Calculated properties

CrSb3S8 [R-3m, No. 166]
functional: r²SCAN+rVV10
remark: metallic, and in good metals electrons carry most of the heat
bulk over shear modulus: 1.55
longitudinal sound speed: 4.13 km/s
transverse sound speed: 2.43 km/s
mean sound speed: 2.69 km/s
Debye temperature: 285 K
minimum lattice thermal conductivity: 0.63 W/(m K)

α-monocalcium silicate [C2/c, No. 15]
functional: r²SCAN
bulk over shear modulus: 1.74
longitudinal sound speed: 7.34 km/s
transverse sound speed: 4.19 km/s
mean sound speed: 4.65 km/s
Debye temperature: 586 K
minimum lattice thermal conductivity: 1.6 W/(m K)
experiment: CaSiO3 (wollastonite, P-1): longitudinal speed of sound = 7.48 km/s, transverse speed of sound = 4.26 km/s, Debye temperature = 594 K (from elastic constants)

Ba5Ag [C2/m, No. 12]
functional: r²SCAN
remark: metallic, and in good metals electrons carry most of the heat
bulk over shear modulus: 1.58
longitudinal sound speed: 2.22 km/s
transverse sound speed: 1.30 km/s
mean sound speed: 1.44 km/s
Debye temperature: 113 K
minimum lattice thermal conductivity: 0.18 W/(m K)

Pb7SnTe8 [Fm-3m]
functional: r²SCAN+rVV10
bulk over shear modulus: 1.61
longitudinal sound speed: 3.22 km/s
transverse sound speed: 1.88 km/s
mean sound speed: 2.08 km/s
Debye temperature: 192 K
minimum lattice thermal conductivity: 0.37 W/(m K)

LaHfO2N [I212121]
functional: r²SCAN
bulk over shear modulus: 1.86
longitudinal sound speed: 6.06 km/s
transverse sound speed: 3.39 km/s
mean sound speed: 3.77 km/s
Debye temperature: 467 K
minimum lattice thermal conductivity: 1.2 W/(m K)

C24H48N2O2 [P-1, No. 2]
functional: r²SCAN+rVV10
bulk over shear modulus: 1.54
longitudinal sound speed: 4.36 km/s
transverse sound speed: 2.57 km/s
mean sound speed: 2.85 km/s
Debye temperature: 438 K
minimum lattice thermal conductivity: 1.4 W/(m K)

Y6SiAs2Te3 [C2/m, No. 12]
functional: r²SCAN+rVV10
remark: metallic, and in good metals electrons carry most of the heat
bulk over shear modulus: 1.55
longitudinal sound speed: 4.89 km/s
transverse sound speed: 2.88 km/s
mean sound speed: 3.19 km/s
Debye temperature: 318 K
minimum lattice thermal conductivity: 0.66 W/(m K)

Ta2NbW3 [Cmmm]
functional: r²SCAN
remark: metallic, and in good metals electrons carry most of the heat
bulk over shear modulus: 3.42
longitudinal sound speed: 4.59 km/s
transverse sound speed: 2.11 km/s
mean sound speed: 2.37 km/s
Debye temperature: 276 K
minimum lattice thermal conductivity: 0.75 W/(m K)

LiCaAlF6 [P-31c]
functional: r²SCAN
bulk over shear modulus: 1.91
longitudinal sound speed: 6.50 km/s
transverse sound speed: 3.60 km/s
mean sound speed: 4.01 km/s
Debye temperature: 529 K
minimum lattice thermal conductivity: 1.5 W/(m K)

CrTi5(PO4)6 [P1, No. 1]
functional: r²SCAN+U
bulk over shear modulus: 2.98
longitudinal sound speed: 8.18 km/s
transverse sound speed: 3.94 km/s
mean sound speed: 4.43 km/s
Debye temperature: 573 K
minimum lattice thermal conductivity: 1.7 W/(m K)

BaCa5Mg6 [Cmmm, No. 65]
functional: r²SCAN
remark: metallic, and in good metals electrons carry most of the heat
bulk over shear modulus: 1.76
longitudinal sound speed: 4.55 km/s
transverse sound speed: 2.58 km/s
mean sound speed: 2.87 km/s
Debye temperature: 267 K
minimum lattice thermal conductivity: 0.53 W/(m K)

ZrRh6Zn5 [Cmmm, No. 65]
functional: r²SCAN
remark: metallic, and in good metals electrons carry most of the heat
bulk over shear modulus: 2.47
longitudinal sound speed: 5.37 km/s
transverse sound speed: 2.76 km/s
mean sound speed: 3.09 km/s
Debye temperature: 382 K
minimum lattice thermal conductivity: 1.0 W/(m K)

W3MoTe4Se4 [P3m1]
functional: r²SCAN+rVV10
bulk over shear modulus: 1.32
longitudinal sound speed: 3.23 km/s
transverse sound speed: 1.98 km/s
mean sound speed: 2.19 km/s
Debye temperature: 229 K
minimum lattice thermal conductivity: 0.49 W/(m K)

KOsF6 [R-3]
functional: r²SCAN
bulk over shear modulus: 1.74
longitudinal sound speed: 2.72 km/s
transverse sound speed: 1.55 km/s
mean sound speed: 1.73 km/s
Debye temperature: 210 K
minimum lattice thermal conductivity: 0.54 W/(m K)

Ca3CuZn3 [C2/m, No. 12]
functional: r²SCAN
remark: metallic, and in good metals electrons carry most of the heat
bulk over shear modulus: 2.58
longitudinal sound speed: 4.06 km/s
transverse sound speed: 2.05 km/s
mean sound speed: 2.30 km/s
Debye temperature: 240 K
minimum lattice thermal conductivity: 0.56 W/(m K)

TlCuPO4 [C2/c, No. 15]
functional: r²SCAN
bulk over shear modulus: 1.83
longitudinal sound speed: 3.01 km/s
transverse sound speed: 1.69 km/s
mean sound speed: 1.88 km/s
Debye temperature: 228 K
minimum lattice thermal conductivity: 0.59 W/(m K)